Simulation summary

| compound | space group | theory | result |
|---|---|---|---|
| B2PN | I-42d | PET-MAD-S 1.6 (machine-learned potential) | stiffness matrix element C44 251.9 GPa; Poisson's ratio (Hill) 0.145; hardness (Vickers, empirical estimate) 33.42 GPa; polycrystalline longitudinal sound velocity 12.89 km/s; aggregate shear-wave velocity VS 8.307 km/s; θD from the mean sound velocity 1324 K |
| MnFePdNi9 | P4mm | PET-OMat-S (machine-learned potential) | stiffness matrix element C44 120.7 GPa; Poisson's ratio (Hill) 0.293; polycrystalline longitudinal sound velocity 5.737 km/s; aggregate shear-wave velocity VS 3.105 km/s; θD from the mean sound velocity 457.9 K |
| Zn5HgSSe5 | R3 | PET-MAD-S 1.6 (machine-learned potential) | stiffness matrix element C44 20.86 GPa; Poisson's ratio (Hill) 0.315; polycrystalline longitudinal sound velocity 4.057 km/s; aggregate shear-wave velocity VS 2.111 km/s; θD from the mean sound velocity 246.4 K |
| ZnB2SiO6 | R-3 | CHGNet 0.3.0 (machine-learned potential) | stiffness matrix element C44 47.87 GPa; Poisson's ratio (Hill) 0.307; polycrystalline longitudinal sound velocity 8.609 km/s; aggregate shear-wave velocity VS 4.546 km/s; θD from the mean sound velocity 740.7 K |
| TiRu5Al4 | P4/mmm | PET-OMat-S (machine-learned potential) | stiffness matrix element C44 103.9 GPa; Poisson's ratio (Hill) 0.287; polycrystalline longitudinal sound velocity 6.396 km/s; aggregate shear-wave velocity VS 3.494 km/s; θD from the mean sound velocity 483.7 K |
| Ga4TeSe2S | P3m1 | SevenNet-l3i5+D3(BJ) (machine-learned potential) | stiffness matrix element C44 5.34 GPa; Poisson's ratio (Hill) 0.331 |
| CdGa2GeAs4 | I-42m | PET-OMat-S+D3(BJ) (machine-learned potential) | stiffness matrix element C44 39.04 GPa; Poisson's ratio (Hill) 0.288; polycrystalline longitudinal sound velocity 4.331 km/s; aggregate shear-wave velocity VS 2.362 km/s; θD from the mean sound velocity 271.5 K |
| Fe6InSi | R-3m | SevenNet-l3i5 (machine-learned potential) | stiffness matrix element C44 24.74 GPa; Poisson's ratio (Hill) 0.407; polycrystalline longitudinal sound velocity 5.051 km/s; aggregate shear-wave velocity VS 2.000 km/s; θD from the mean sound velocity 290.6 K |
| MnCu5Sb | P4/mmm | SevenNet-l3i5 (machine-learned potential) | stiffness matrix element C44 28.33 GPa; Poisson's ratio (Hill) 0.357 |
| Ga3AlBN5 | R3m | PET-OMAD-S (machine-learned potential) | stiffness matrix element C44 92.12 GPa; Poisson's ratio (Hill) 0.326; hardness (Vickers, empirical estimate) 12.19 GPa; polycrystalline longitudinal sound velocity 7.742 km/s; aggregate shear-wave velocity VS 3.937 km/s; θD from the mean sound velocity 607.6 K |
| CuSiPS | R3m | MACE-MPA-0+D3(BJ) (machine-learned potential) | stiffness matrix element C44 27.65 GPa; Poisson's ratio (Hill) 0.370; polycrystalline longitudinal sound velocity 5.942 km/s; aggregate shear-wave velocity VS 2.700 km/s; θD from the mean sound velocity 350.5 K |
| ZrPdGe2 | P4/nmm | MACE-MPA-0 (machine-learned potential) | stiffness matrix element C44 85.86 GPa; Poisson's ratio (Hill) 0.254; polycrystalline longitudinal sound velocity 5.215 km/s; aggregate shear-wave velocity VS 2.994 km/s; θD from the mean sound velocity 380.9 K |
| Al3PAs2 | P-3m1 | GFN1-xTB (tight binding) | stiffness matrix element C44 59.03 GPa; Poisson's ratio (Hill) 0.314; polycrystalline longitudinal sound velocity 5.658 km/s; aggregate shear-wave velocity VS 2.950 km/s; θD from the mean sound velocity 384.4 K |
| CsScZnF6 | P312 | SevenNet-0 (machine-learned potential) | stiffness matrix element C44 9.14 GPa; Poisson's ratio (Hill) 0.328; polycrystalline longitudinal sound velocity 3.531 km/s; aggregate shear-wave velocity VS 1.788 km/s; θD from the mean sound velocity 221.8 K |
| PtNi3Ge2 | P4mm | PET-OMat-S (machine-learned potential) | stiffness matrix element C44 8.61 GPa; Poisson's ratio (Hill) 0.432 |
| W3Ru2Ni | P4/mmm | PET-OMat-S (machine-learned potential) | stiffness matrix element C44 149.8 GPa; Poisson's ratio (Hill) 0.321; polycrystalline longitudinal sound velocity 5.176 km/s; aggregate shear-wave velocity VS 2.660 km/s; θD from the mean sound velocity 363.8 K |